First-principles data

Compound  System  Theory  Remark  Initial-state In 1s core-level shift (CLS) from the mean In binding energy in the defect-free film [eV]  Initial-state contribution to the In 1s binding energy shift, referenced to the same atom with no defect present [eV]
InGaZnO4 in a low-density amorphous state at 5.53 g/cm³  In atom (bonded to 5 O; 3.37 Å from the defect) at an O vacancy holding one H (charge +1; as H on metal; the missing O was bonded to 1 In and 2 Ga; nearest metals Ga at 1.8 Å, Ga at 1.8 Å, In at 2.2 Å, Zn at 3.4 Å and In at 3.4 Å)  r2SCAN  not checked against measurements; a learned potential made the glass; without the cell's charged background, about 0.2 eV higher per unit of positive charge; with the core hole its sign may differ  0.52  0.12